Simulation summary

gaseous IrOCl4 (name: tetrachlorooxoiridium) was studied in ωB97M-V//ωB97X-D3(BJ) (remark: not checked against measurements), where its adiabatic ionization energy (the cation is rearranged) equals 10.04 eV, its adiabatic electron affinity equals 4.78 eV and its anion vertical detachment energy equals 5.23 eV.